- trigonal SnSi2Ge3 (P3m1), (11-20) slab, slab thickness 8.1 Å, H-passivated: DFT-PBEsol z_max − z_min of the non-H nuclei in the slab 6.451 angstrom, d_min (non-H atoms only) 2.391 angstrom
- Ge (Ia-3), (110) surface, 10.0 Å film, hydrogen-capped: DFT-PBE z_max − z_min of the non-H nuclei in the slab 9.588 angstrom, d_min (non-H atoms only) 2.435 angstrom
- orthorhombic SnGe (Pmm2), (100) slab, slab thickness 11.0 Å, H-passivated: DFT-PBE z_max − z_min of the non-H nuclei in the slab 8.855 angstrom, d_min (non-H atoms only) 2.487 angstrom
- trigonal Si3Ge2Sn (P3m1), (11-20) slab, slab thickness 8.1 Å, H-passivated: DFT-r2SCAN z_max − z_min of the non-H nuclei in the slab 6.357 angstrom, d_min (non-H atoms only) 2.339 angstrom
- trigonal Si2GeSn (P3m1), (11-20) slab, slab thickness 8.2 Å, H-passivated: DFT-PBE z_max − z_min of the non-H nuclei in the slab 6.371 angstrom, d_min (non-H atoms only) 2.426 angstrom
- SnGeSi (Ima2), (100) surface, 4.1 Å film, hydrogen-capped: DFT-PBEsol z_max − z_min of the non-H nuclei in the slab 2.135 angstrom, d_min (non-H atoms only) 2.338 angstrom
- orthorhombic SiGe (Ama2), (010) slab, slab thickness 22.2 Å, H-passivated: DFT-PBEsol z_max − z_min of the non-H nuclei in the slab 20.83 angstrom, d_min (non-H atoms only) 2.343 angstrom
- cubic carbon (C) (Fd-3m), (111) slab, slab thickness 10.3 Å, H-passivated: DFT-PBEsol z_max − z_min of the non-H nuclei in the slab 8.685 angstrom, d_min (non-H atoms only) 1.531 angstrom
- diamond cubic Si (Fd-3m), (111) surface, 9.4 Å film, hydrogen-capped: DFT-PBEsol z_max − z_min of the non-H nuclei in the slab 7.003 angstrom, d_min (non-H atoms only) 2.345 angstrom
- orthorhombic SnSi (Pmma), (100) slab, slab thickness 4.2 Å, H-passivated: DFT-PBEsol z_max − z_min of the non-H nuclei in the slab 2.302 angstrom, d_min (non-H atoms only) 2.346 angstrom
- monoclinic Ge2Si (C2/m), (100) slab, slab thickness 11.9 Å, H-passivated: DFT-r2SCAN z_max − z_min of the non-H nuclei in the slab 9.852 angstrom, d_min (non-H atoms only) 2.349 angstrom
- zincblende silicon carbide, (110) slab, slab thickness 9.2 Å, H-passivated: DFT-PBE z_max − z_min of the non-H nuclei in the slab 7.711 angstrom, d_min (non-H atoms only) 1.875 angstrom
- hexagonal diamond Sn (P63/mmc), (0001) surface, 11.4 Å film, hydrogen-capped: DFT-PBEsol z_max − z_min of the non-H nuclei in the slab 8.383 angstrom, d_min (non-H atoms only) 2.803 angstrom
- trigonal SnSi3 (P3m1), (11-20) slab, slab thickness 12.2 Å, H-passivated: DFT-PBE z_max − z_min of the non-H nuclei in the slab 10.51 angstrom, d_min (non-H atoms only) 2.374 angstrom
- monoclinic GeSi2 (C2/m), (100) slab, slab thickness 5.9 Å, H-passivated: DFT-PBE z_max − z_min of the non-H nuclei in the slab 3.842 angstrom, d_min (non-H atoms only) 2.358 angstrom